Relaxed structures from a DFT study of an ordered monolayer of the aminosilane C12H29NSi (O-H* + R-SiMe2(NMe2) → O-SiMe2R* + HNMe2, R = octyl) on 4H-SiC(0001), with one OH on each top Si atom

They can include metastable forms, forms that only their symmetry keeps from distorting, and reference structures, such as a clean host or a free molecule. Many lattices were held, and may come from another functional. Learned potentials proposed many of the starting structures, and made any amorphous part.

A slab (26 C, 30 H, 4 O and 17 Si atoms), relaxed in rev-vdW-DF2 with the first 12 atoms held:
77
Lattice="-5.3259 3.0749 0 0 -6.1498 0 0 0 48" pbc="T T F"
H 0 -3.075 1
H -2.663 -1.537 1
H 0 0 1
H -2.663 1.538 1
C 0 -3.075 2.098
C -2.663 -1.537 2.098
C 0 0 2.098
C -2.663 1.537 2.098
Si -1.775 -3.075 2.729
Si -4.438 -1.537 2.729
Si -1.775 0 2.729
Si -4.438 1.537 2.729
C -1.776 -3.073 4.622
C -4.438 -1.537 4.627
C -1.776 0.001 4.627
C -4.439 1.536 4.623
Si -2.664 -4.609 5.258
Si -0.003 -3.075 5.258
Si -2.662 -1.538 5.261
Si -5.325 3.073 5.257
C -2.664 -4.606 7.149
C -0.006 -3.076 7.149
C -5.323 3.071 7.147
C -2.662 -1.537 7.156
Si -0.886 -4.624 7.786
Si -3.556 -3.071 7.8
Si -0.883 -1.534 7.797
Si -3.554 0.006 7.774
C -0.886 -4.637 9.678
C -3.554 -3.062 9.717
C -0.875 -1.537 9.707
C -3.554 0.011 9.66
Si -2.663 -4.605 10.28
Si -2.652 -1.514 10.277
Si -5.322 -0.023 10.271
Si -5.324 3.068 10.39
O -2.642 -4.565 11.949
O -2.583 -1.376 11.938
O -5.241 -0.145 11.928
O -0.007 0.003 12.044
H -0.773 -3.505 12.314
H -3.482 -1.373 12.336
H -2.507 0.685 12.321
Si -5.264 2.954 13.718
H -2.819 -2.652 13.97
H -1.738 -4.535 14.134
H -4.313 0.679 14.06
H -0.765 -2.434 14.223
H -3.84 -1.202 14.221
C -3.766 -2.287 14.383
C -5.186 1.228 14.426
H -2.264 -0.014 14.565
C -1.405 0.679 14.609
H -3.748 -2.425 15.475
H -5.093 1.335 15.521
C -1.078 -5.161 16.086
H -0.298 -4.378 16.113
H -2.93 -4.073 16.197
H -0.643 0.108 16.595
C -2.289 -4.65 16.881
H -2.908 0.65 17.23
H -1.153 -3.012 17.692
H -3.611 -2.446 17.812
C -1.905 -3.743 18.054
C -3.083 -2.962 18.638
H -1.401 -4.327 18.847
H -3.821 -3.658 19.083
H -1.874 -1.274 19.236
H -4.276 -0.544 19.252
C -2.666 -1.916 19.674
C -3.822 -1.028 20.137
H -2.206 -2.416 20.548
H -4.616 -1.662 20.577
H -2.615 0.693 20.718
C -3.398 0.042 21.142
H -4.245 0.684 21.433
H -2.99 -0.413 22.06

A slab (26 C, 30 H, 4 O and 17 Si atoms), relaxed in rev-vdW-DF2 with the first 12 atoms held:
77
Lattice="-5.3259 3.0749 0 0 -6.1498 0 0 0 48" pbc="T T F"
H 0 -3.075 1
H -2.663 -1.537 1
H 0 0 1
H -2.663 1.538 1
C 0 -3.075 2.098
C -2.663 -1.537 2.098
C 0 0 2.098
C -2.663 1.537 2.098
Si -1.775 -3.075 2.729
Si -4.438 -1.537 2.729
Si -1.775 0 2.729
Si -4.438 1.537 2.729
C -1.775 -3.073 4.624
C -4.439 -1.537 4.627
C -1.776 0 4.624
C -4.437 1.536 4.624
Si -2.661 -4.61 5.258
Si -0.001 -3.074 5.26
Si -2.663 -1.537 5.261
Si -0.001 -0.003 5.256
C -2.657 -4.608 7.148
C -0.001 -0.006 7.143
C -0.002 -3.073 7.154
C -2.664 -1.537 7.155
Si -0.878 -4.622 7.788
Si -3.559 -3.076 7.791
Si -0.889 -1.534 7.801
Si -3.549 0.008 7.782
C -0.863 -4.628 9.685
C -3.563 -3.074 9.687
C -0.892 -1.535 9.714
C -3.543 0.022 9.675
Si -2.634 -4.593 10.268
Si -2.677 -1.529 10.291
Si -5.313 -0.001 10.277
Si -5.324 3.064 10.386
O -2.447 -4.511 11.924
O -2.727 -1.503 11.944
O -5.213 -0.05 11.947
O -5.274 3.045 12.044
H -0.716 -3.496 12.331
H -3.517 -1.012 12.269
H -3.194 -4.081 12.385
Si -0.057 -0.114 13.72
H -3.712 1.08 14.043
H -1.569 -2.071 14.076
H -4.733 -0.786 14.133
H -2.937 -3.461 14.212
H -2.471 -0.545 14.231
C -1.514 -1.039 14.436
C -3.852 2.109 14.397
H -1.097 -4.169 14.539
C -0.08 -4.593 14.604
H -1.368 -1.061 15.531
H -3.966 2.067 15.491
H -3.934 -1.941 16.132
C -4.998 -1.646 16.088
H -4.967 0.502 16.192
H -0.234 -5.531 16.592
C -5.159 -0.338 16.878
H -0.88 -3.293 17.217
H -3.183 -0.526 17.712
H -3.868 1.897 17.792
C -4.191 -0.219 18.058
C -4.087 1.199 18.624
H -4.462 -0.932 18.86
H -5.063 1.518 19.04
H -2.473 -2.762 19.202
H -2.05 0.925 19.291
C -2.995 1.351 19.685
C -2.747 -3.347 20.099
H -3.691 -2.906 20.472
H -3.253 0.748 20.577
H -0.705 -3.637 20.803
C -1.655 -3.204 21.158
H -1.469 -2.148 21.412
H -1.933 -3.73 22.086

A slab (26 C, 30 H, 4 O and 17 Si atoms), relaxed in rev-vdW-DF2 with the first 12 atoms held:
77
Lattice="-5.3259 3.0749 0 0 -6.1498 0 0 0 48" pbc="T T F"
H 0 -3.075 1
H -2.663 -1.537 1
H 0 0 1
H -2.663 1.538 1
C 0 -3.075 2.098
C -2.663 -1.537 2.098
C 0 0 2.098
C -2.663 1.537 2.098
Si -1.775 -3.075 2.729
Si -4.438 -1.537 2.729
Si -1.775 0 2.729
Si -4.438 1.537 2.729
C -1.774 -3.076 4.625
C -4.439 -1.538 4.624
C -1.776 0 4.627
C -4.438 1.539 4.623
Si -2.664 -1.539 5.257
Si -5.323 0.002 5.258
Si -2.664 1.539 5.261
Si -5.325 3.075 5.261
C -2.664 -1.541 7.144
C -5.32 0.005 7.148
C -2.665 -4.61 7.154
C -0.001 0 7.154
Si -0.885 -4.605 7.779
Si -3.551 -3.069 7.801
Si -0.896 -1.539 7.792
Si -3.542 -0.008 7.792
C -0.878 -4.593 9.669
C -3.552 -3.067 9.714
C -0.9 -1.538 9.687
C -3.528 -0.012 9.694
Si -2.646 -4.608 10.272
Si -5.301 0.016 10.275
Si -0.012 0.006 10.285
Si -2.658 -1.543 10.392
O -2.519 -4.636 11.938
O -0.06 0.025 11.937
O -5.136 0.076 11.934
O -2.6 -1.563 12.051
H -0.85 -5.634 12.261
H -0.598 -2.654 12.399
H -3.351 1.2 12.36
Si -2.7 -1.518 13.73
H -5.076 -1.834 13.948
H -4.278 -3.385 14.086
H -0.249 -1.76 14.144
H -1.833 0.817 14.238
H -1.033 -3.364 14.308
H -3.619 0.769 14.307
C -4.232 -2.344 14.437
C -1.155 -2.285 14.477
C -2.701 0.196 14.493
H -1.225 -2.131 15.566
H -2.664 0.018 15.583
C -4.429 -2.295 15.965
H -2.769 -3.702 16.102
H -0.13 -5.725 16.181
H -4.414 -1.247 16.315
C -3.437 -3.152 16.785
H -4.745 1.306 17.08
H -2.778 -2.507 17.397
C -4.112 1.972 17.699
H -2.399 0.655 17.773
H -4.802 2.484 18.399
C -3.107 1.128 18.483
H -4.383 -0.608 18.708
H -2.491 -4.36 19.123
C -3.75 0.042 19.346
H -2.049 -1.29 19.354
C -2.73 -0.822 20.089
H -4.438 0.511 20.078
H -4.006 -2.574 20.339
H -2.095 -0.173 20.721
C -3.379 -1.906 20.951
H -2.625 -2.527 21.461
H -4.027 -1.461 21.724

A slab (30 C, 32 H, 5 O and 21 Si atoms), relaxed in rev-vdW-DF2 with the first 15 atoms held:
88
Lattice="-5.3259 -6.1498 0 2.663 -4.6124 0 0 0 48" pbc="T T F"
H -2.663 -7.687 1
H 0 -6.149 1
H -2.663 -4.612 1
H 0 -3.075 1
H 0 0 1
C -2.663 -7.687 2.098
C 0 -6.15 2.098
C -2.663 -4.612 2.098
C 0 -3.075 2.098
C 0 0 2.098
Si -1.775 -9.225 2.729
Si -1.775 -6.15 2.729
Si 0.888 -4.612 2.729
Si -1.775 -3.075 2.729
Si 0.888 -1.538 2.729
C -1.774 -9.226 4.624
C -1.775 -6.149 4.624
C 0.887 -4.612 4.624
C -1.776 -3.074 4.624
C 0.888 -1.54 4.625
Si -2.661 -7.688 5.256
Si 0 -6.149 5.259
Si -2.661 -4.61 5.261
Si -0.003 -3.076 5.262
Si 0 -0.002 5.256
C -2.659 -7.687 7.144
C 0.001 -6.149 7.149
C -0.001 -0.003 7.144
C -2.661 -4.608 7.154
C -0.005 -3.077 7.155
Si -0.884 -7.679 7.796
Si -3.55 -6.15 7.777
Si -0.885 -4.621 7.803
Si 1.775 -3.075 7.776
Si -0.894 -1.537 7.798
C -3.545 -9.224 9.666
C -0.88 -7.672 9.7
C -3.542 -6.147 9.667
C -0.879 -4.625 9.714
C -0.889 -1.534 9.703
Si -2.659 -7.683 10.279
Si -5.307 -6.142 10.281
Si -2.659 -4.606 10.288
Si 0.015 -3.075 10.282
Si 0.014 -6.15 10.394
O -2.608 -7.713 11.94
O -5.131 -6.106 11.94
O 0.13 -3.112 11.944
O 0.097 -6.147 12.046
O -2.61 -4.527 11.951
H -3.498 -4.35 12.335
H -3.435 -7.414 12.375
H 2.062 -4.265 12.423
H -0.711 -3.374 12.375
Si 0.097 -6.163 13.723
H -2.363 -5.85 13.764
H 1.001 -3.739 13.96
H -1.83 -3.95 14.144
H -1.886 -7.46 14.256
C -1.65 -6.388 14.405
C 1.083 -4.719 14.443
H 2.146 -5.014 14.455
C -1.625 -2.947 14.529
H -0.545 -2.764 14.537
H -3.801 -5.182 15.361
H 0.783 -4.592 15.497
H -1.957 -2.926 15.585
C -1.895 -6.028 15.882
H -3.904 -6.827 15.988
C -3.394 -5.855 16.143
H -1.379 -5.092 16.158
H -1.483 -6.812 16.547
H -2.955 -9.064 16.736
C -3.785 -5.283 17.506
H 2.183 -4.506 17.472
C -2.633 -9.681 17.598
H -3.262 -4.318 17.663
H 0.405 -2.052 18.003
H -3.446 -5.953 18.319
H 0.188 -3.651 18.721
C -3.13 -9.025 18.884
C 0.68 -2.672 18.877
H -2.627 -8.047 19.019
H -2.845 -9.64 19.758
H -0.944 -1.858 20.096
C 0.143 -2.029 20.155
H -4.699 -7.206 20.341
H 0.336 -2.667 21.032

A slab (30 C, 32 H, 5 O and 21 Si atoms), relaxed in rev-vdW-DF2 with the first 15 atoms held:
88
Lattice="-5.3259 -6.1498 0 2.663 -4.6124 0 0 0 48" pbc="T T F"
H -2.663 -7.687 1
H 0 -6.149 1
H -2.663 -4.612 1
H 0 -3.075 1
H 0 0 1
C -2.663 -7.687 2.098
C 0 -6.15 2.098
C -2.663 -4.612 2.098
C 0 -3.075 2.098
C 0 0 2.098
Si -1.775 -9.225 2.729
Si -1.775 -6.15 2.729
Si 0.888 -4.612 2.729
Si -1.775 -3.075 2.729
Si 0.888 -1.538 2.729
C -1.773 -9.227 4.624
C -1.774 -6.148 4.625
C 0.886 -4.613 4.625
C -1.776 -3.073 4.625
C 0.889 -1.541 4.624
Si -2.659 -7.688 5.255
Si 0 -6.15 5.263
Si -2.661 -4.61 5.262
Si -0.003 -3.076 5.262
Si -0.001 -0.004 5.255
C -2.656 -7.687 7.141
C -0.003 -0.006 7.142
C 0 -6.151 7.157
C -2.661 -4.608 7.156
C -0.006 -3.077 7.156
Si -3.548 -9.224 7.769
Si -0.886 -7.681 7.806
Si -3.551 -6.152 7.77
Si -0.885 -4.621 7.806
Si -0.893 -1.538 7.803
C -3.541 -9.221 9.652
C -0.884 -7.679 9.718
C -3.547 -6.152 9.653
C -0.88 -4.626 9.718
C -0.888 -1.537 9.719
Si -2.667 -7.681 10.293
Si -5.307 -6.134 10.268
Si -2.663 -4.622 10.293
Si 0.025 -3.083 10.273
Si 0.009 -6.159 10.408
O -5.145 -6.036 11.939
O -2.621 -4.656 11.95
O 0.22 -3.153 11.931
O -2.691 -7.675 11.953
O 0.092 -6.19 12.053
H -3.563 -7.451 12.341
H -3.475 -4.962 12.333
H 2.05 -4.099 12.361
H -0.579 -3.438 12.421
Si 0.037 -6.111 13.731
H -1.413 -8.138 13.774
H -1.613 -4.226 13.838
H -0.071 -1.787 13.83
H 0.043 -3.717 14.323
C -0.698 -4.522 14.359
C -0.875 -1.352 14.433
C -0.967 -7.505 14.555
H 2.023 -4.895 14.571
H -2.809 -6.394 14.98
H -2.943 -3.529 15.136
H -3.316 -8.798 15.342
H -0.953 -4.66 15.421
H -0.859 -1.817 15.431
C -2.081 -7.039 15.509
C -2.825 -8.213 16.146
H -1.656 -6.415 16.32
H -2.096 -8.901 16.618
H -4.53 -7.019 16.714
H 0.298 -3.412 16.745
C -3.882 -7.792 17.17
H -1.884 -4.056 17.602
C 0.574 -2.814 17.633
H -1.237 -1.635 17.753
H -3.394 -7.309 18.038
H 1.166 -3.494 18.276
C -0.713 -2.407 18.353
C -1.666 -3.584 18.579
H -0.845 -7.032 18.654
C -0.316 -7.795 19.25
H -1.156 -4.358 19.183
H -0.474 -1.926 19.322
H -0.993 -8.658 19.365
H -0.139 -7.369 20.251

A slab (30 C, 32 H, 5 O and 21 Si atoms), relaxed in rev-vdW-DF2 with the first 15 atoms held:
88
Lattice="-5.3259 -6.1498 0 2.663 -4.6124 0 0 0 48" pbc="T T F"
H -2.663 -7.687 1
H 0 -6.149 1
H -2.663 -4.612 1
H 0 -3.075 1
H 0 0 1
C -2.663 -7.687 2.098
C 0 -6.15 2.098
C -2.663 -4.612 2.098
C 0 -3.075 2.098
C 0 0 2.098
Si -1.775 -9.225 2.729
Si -1.775 -6.15 2.729
Si 0.888 -4.612 2.729
Si -1.775 -3.075 2.729
Si 0.888 -1.538 2.729
C -1.776 -9.223 4.623
C -4.437 -7.686 4.625
C -1.777 -6.15 4.625
C 0.889 -4.615 4.624
C -1.774 -3.077 4.624
Si -2.661 -10.759 5.261
Si -2.662 -7.688 5.262
Si -0.001 -6.154 5.256
Si -2.666 -4.612 5.261
Si 0.004 -3.076 5.255
C -0.003 -6.156 7.145
C 0.006 -3.076 7.141
C -2.66 -10.758 7.154
C -2.661 -7.689 7.155
C -2.668 -4.613 7.154
Si -3.549 -9.219 7.805
Si -0.892 -7.69 7.807
Si -3.546 -6.159 7.801
Si -0.887 -4.612 7.772
Si -0.887 -1.54 7.769
C -3.546 -9.218 9.717
C -0.888 -7.69 9.727
C -3.541 -6.165 9.706
C -0.883 -4.61 9.657
C -0.882 -1.54 9.651
Si -5.319 -6.159 10.282
Si 0.021 -6.134 10.267
Si -2.642 -4.627 10.284
Si -0.005 -3.071 10.292
Si -2.658 -7.693 10.407
O -5.249 -6.187 11.939
O 0.194 -6.031 11.933
O -2.485 -4.731 11.949
O -0.021 -3.074 11.95
O -2.601 -7.692 12.055
H 1.874 -4.912 12.326
H -0.602 -5.638 12.358
H -3.28 -5.102 12.388
H -0.884 -2.834 12.351
Si -2.688 -7.68 13.731
H -2.863 -3.462 13.828
H 1.597 -3.885 13.986
H -4.45 -5.893 14.102
H -0.658 -6.445 14.256
C -0.93 -7.506 14.422
C -3.479 -6.181 14.51
H -2.803 -5.319 14.505
C 1.592 -2.908 14.475
H 0.548 -2.554 14.49
H -3.419 -9.193 15.525
H -1.401 -3.879 15.494
H -3.635 -6.457 15.57
C -0.728 -7.799 15.921
H -1.452 -2.239 16.137
H -1.195 -8.76 16.201
C -1.897 -3.248 16.258
H -1.225 -7.025 16.537
H 0.339 -4.597 16.921
C -1.537 -3.811 17.632
H 0.471 -3.007 17.675
H -2.039 -4.791 17.767
C -0.024 -3.993 17.776
H -0.397 -0.836 18.247
H -1.92 -3.154 18.435
H -2.883 -10.007 18.991
C 1.955 -4.842 19.118
C 0.437 -4.655 19.072
H -0.058 -5.639 19.179
H 0.113 -4.052 19.941
H -4.451 -7.192 20.39
C -0.215 -0.884 20.407
H -0.695 -1.864 20.561
H 2.211 -4.869 21.283

A slab (34 C, 34 H, 6 O and 25 Si atoms), relaxed in rev-vdW-DF2 with the first 18 atoms held:
99
Lattice="-5.3259 6.1498 0 -5.3259 -3.0749 0 0 0 48" pbc="T T F"
H -2.663 -1.537 1
H -5.326 0 1
H 0 0 1
H -7.989 1.538 1
H -2.663 1.538 1
H -5.326 3.075 1
C -2.663 -1.538 2.098
C -5.326 0 2.098
C 0 0 2.098
C -7.989 1.537 2.098
C -2.663 1.537 2.098
C -5.326 3.075 2.098
Si -4.438 -1.538 2.729
Si -7.101 0 2.729
Si -1.775 0 2.729
Si -4.438 1.537 2.729
Si -7.101 3.075 2.729
Si -4.438 4.612 2.729
C -4.44 -1.534 4.622
C -7.1 -0.003 4.627
C -1.776 -0.002 4.622
C -4.437 1.537 4.625
C -7.103 3.075 4.624
C -4.438 4.612 4.626
Si -5.326 -3.072 5.253
Si -2.666 -1.536 5.257
Si -5.325 0.003 5.263
Si -7.986 1.536 5.259
Si -2.662 1.533 5.262
Si -5.328 3.072 5.259
C -5.326 -3.067 7.138
C -2.669 -1.538 7.148
C -7.984 1.532 7.149
C -5.329 3.072 7.149
C -5.325 0.006 7.158
C -2.661 1.528 7.156
Si -6.209 -1.528 7.795
Si -3.557 -0.006 7.809
Si -6.214 1.536 7.811
Si -8.879 3.066 7.777
Si -3.55 3.068 7.779
Si -6.213 4.621 7.766
C -6.206 4.632 9.648
C -6.206 -1.515 9.693
C -3.555 -0.018 9.731
C -6.21 1.542 9.735
C -8.877 3.056 9.671
C -3.547 3.06 9.667
Si -5.32 -3.057 10.278
Si -7.994 1.518 10.311
Si -2.659 1.526 10.292
Si -5.313 3.102 10.276
Si -7.964 4.579 10.268
Si -5.326 0.009 10.408
O -5.206 3.27 11.929
O -7.763 4.412 11.917
O -5.223 -2.995 11.952
O -8.042 1.419 11.982
O -2.643 1.465 11.957
O -5.369 0.011 12.055
H -8.97 1.225 12.277
H -6.044 3.635 12.303
H -0.729 0.412 12.357
H -2.491 2.342 12.37
H -8.535 4.015 12.375
H -2.982 -0.414 13.641
Si -5.328 0.15 13.73
H -4.592 2.54 14.146
H -3.915 -1.802 14.219
H -6.371 2.369 14.151
C -3.775 -0.707 14.346
H -1.572 1.294 14.268
H -7.751 -0.215 14.385
C -5.423 1.883 14.429
C -6.784 -0.722 14.538
H -6.619 5.249 15
H -5.414 1.768 15.529
H -6.582 -0.683 15.624
C -3.249 -0.448 15.769
H -3.158 0.638 15.947
H -7.329 3.94 15.933
C -7.198 5.039 15.921
H -4.506 5.113 16.028
H -3.949 -0.833 16.536
H -7.529 1.745 16.921
H -5.04 3.736 16.994
C -4.941 4.838 17.011
H -0.922 0.416 17.131
C -6.337 5.462 17.111
H -8.051 0.39 17.925
C -7.917 1.489 17.925
C -9.282 2.157 18.11
H -9.154 3.257 18.12
H -6.818 5.172 18.065
H -5.919 1.393 18.816
C -6.891 1.883 18.987
H -6.721 2.972 18.987
H -4.369 4.96 19.101
H -7.236 1.6 19.995

A slab (34 C, 34 H, 6 O and 25 Si atoms), relaxed in rev-vdW-DF2 with the first 18 atoms held:
99
Lattice="-7.9889 -4.6124 0 2.663 -4.6124 0 0 0 48" pbc="T T F"
H -5.326 -6.15 1
H -2.663 -4.612 1
H -5.326 -3.075 1
H 0 -3.075 1
H -2.663 -1.537 1
H 0 0 1
C -5.326 -6.15 2.098
C -2.663 -4.612 2.098
C -5.326 -3.075 2.098
C 0 -3.075 2.098
C -2.663 -1.538 2.098
C 0 0 2.098
Si -4.438 -7.687 2.729
Si -1.775 -6.15 2.729
Si -4.438 -4.612 2.729
Si 0.888 -4.612 2.729
Si -1.775 -3.075 2.729
Si 0.888 -1.538 2.729
C -4.438 -7.685 4.626
C -7.1 -6.149 4.624
C -1.777 -6.149 4.625
C -4.44 -4.612 4.626
C 0.889 -4.615 4.623
C -1.776 -3.077 4.624
Si -2.663 -7.687 5.261
Si -5.325 -6.149 5.265
Si -7.986 -4.611 5.259
Si -2.666 -4.613 5.263
Si 0.002 -3.076 5.253
Si -2.664 -1.54 5.256
C -7.985 -4.61 7.15
C 0.003 -3.077 7.139
C -2.664 -1.541 7.145
C -5.325 -6.147 7.161
C -2.668 -4.614 7.159
C -5.325 -3.074 7.151
Si -3.549 -6.159 7.804
Si -6.21 -4.604 7.802
Si -0.885 -4.612 7.778
Si -3.557 -3.073 7.8
Si 1.774 -3.076 7.791
Si -0.885 -1.541 7.773
C -6.211 -7.69 9.693
C -3.544 -6.164 9.713
C -6.203 -4.598 9.705
C -0.878 -4.611 9.672
C -3.552 -3.071 9.709
C -0.878 -1.543 9.659
Si -5.321 -6.147 10.302
Si -7.979 -4.62 10.291
Si -2.646 -4.616 10.276
Si 0.008 -3.073 10.298
Si -2.639 -1.53 10.277
Si -5.315 -3.076 10.395
O -7.904 -4.691 11.949
O -2.517 -4.654 11.935
O -2.453 -1.482 11.944
O -5.256 -6.086 11.963
O -5.259 -3.069 12.046
O 0.062 -3.069 11.966
H -6.14 -5.908 12.358
H -0.591 -5.797 12.425
H -3.35 -4.936 12.372
H 1.876 -4.899 12.355
H -0.809 -2.886 12.38
Si -5.25 -3.106 13.723
H -5.098 -7.63 13.843
H -1.638 -5.299 13.945
H -4.452 -5.498 14.135
H -7.202 -5.471 14.182
H -3.154 -4.265 14.279
C -1.589 -6.274 14.441
C -4.214 -4.477 14.448
C -4.296 -7.942 14.528
H -3.196 -1.973 14.487
C -7.214 -4.761 15.03
H 1.266 -4.627 15.185
H -0.876 -2.419 15.327
H -4.33 -7.259 15.4
H -1.925 -6.123 15.481
H -4.366 -4.419 15.541
H -6.395 -5.083 15.698
C -0.534 -0.338 15.801
C -0.713 -1.796 16.231
H -2.138 -4.059 16.523
H 2.133 -4.292 16.692
H 0.234 -2.164 16.672
H -0.12 -6.209 16.824
C -1.852 -2.041 17.22
H -3.673 -5.845 17.511
C -2.078 -3.529 17.492
H -4.214 -3.388 17.782
H -1.196 -3.953 18.011
H -1.64 -1.51 18.168
C -3.342 -3.836 18.296
C -3.569 -5.336 18.485
H -2.718 -5.803 19.008
H -4.48 -5.545 19.068
H -3.284 -3.338 19.282

A slab (34 C, 34 H, 6 O and 25 Si atoms), relaxed in rev-vdW-DF2 with the first 18 atoms held:
99
Lattice="-5.3259 6.1498 0 -5.3259 -3.0749 0 0 0 48" pbc="T T F"
H -2.663 -1.537 1
H -5.326 0 1
H 0 0 1
H -7.989 1.538 1
H -2.663 1.538 1
H -5.326 3.075 1
C -2.663 -1.538 2.098
C -5.326 0 2.098
C 0 0 2.098
C -7.989 1.537 2.098
C -2.663 1.537 2.098
C -5.326 3.075 2.098
Si -4.438 -1.538 2.729
Si -7.101 0 2.729
Si -1.775 0 2.729
Si -4.438 1.537 2.729
Si -7.101 3.075 2.729
Si -4.438 4.612 2.729
C -4.437 -1.537 4.624
C -7.102 0 4.625
C -1.774 -0.002 4.627
C -4.438 1.536 4.627
C -7.102 3.074 4.623
C -4.44 4.615 4.622
Si -5.325 -3.072 5.262
Si -5.327 -0.003 5.259
Si -7.992 1.538 5.257
Si -2.661 1.535 5.261
Si -5.326 3.078 5.254
Si -7.988 4.609 5.261
C -7.994 1.537 7.147
C -5.326 3.082 7.139
C -5.324 -3.068 7.155
C -5.329 -0.004 7.151
C -2.659 1.532 7.153
C -7.987 4.606 7.155
Si -6.214 -1.54 7.812
Si -3.552 -0.006 7.785
Si -6.213 1.544 7.767
Si -8.88 3.072 7.804
Si -3.552 3.068 7.78
Si -6.208 4.622 7.793
C -6.206 1.554 9.648
C -6.211 -1.537 9.736
C -3.55 -0.015 9.678
C -8.877 3.062 9.722
C -3.549 3.06 9.677
C -6.203 4.634 9.689
Si -5.32 0.024 10.287
Si -7.965 1.514 10.268
Si -2.669 1.52 10.315
Si -5.321 3.09 10.277
Si -7.98 4.601 10.294
Si -5.318 -3.07 10.398
O -5.249 0.183 11.942
O -7.772 1.393 11.922
O -5.236 3.138 11.949
O -0.007 -0.003 12.043
O -2.708 1.434 11.985
O -7.945 4.529 11.96
H -6.096 0.55 12.299
H -3.634 1.281 12.299
H -2.434 -0.751 12.374
H -8.555 1.037 12.393
H -6.091 3.414 12.352
H -4.291 -0.741 13.72
Si -10.547 3.127 13.717
H -8.214 2.266 14.115
H -4.055 3.971 14.128
H -2.348 0.115 14.305
H -7.075 4.577 14.333
H -6.671 -0.228 14.437
C -9.234 1.959 14.387
C -4.795 -1.354 14.477
C -1.482 -0.523 14.533
H -4.852 1.376 15.025
H -4.027 -1.593 15.239
C -5.886 -0.521 15.161
H -9.318 2.027 15.486
H -1.308 -0.435 15.619
C -5.286 0.73 15.816
H -6.402 -1.118 15.937
H -7.124 1.837 16.012
H -5.095 3.344 16.444
H -4.432 0.421 16.452
C -6.27 1.549 16.648
H -7.431 4.017 17.077
C -5.648 2.814 17.242
H -6.69 0.918 17.456
H -5.416 5.516 17.574
C -6.672 3.775 17.847
H -2.423 0.237 17.953
H -4.891 2.541 18.003
C -6.055 5.077 18.365
H -7.223 3.276 18.668
C -1.775 -0.046 18.8
H -1.309 0.875 19.185
H -5.374 4.85 19.206
H -2.425 -0.453 19.591
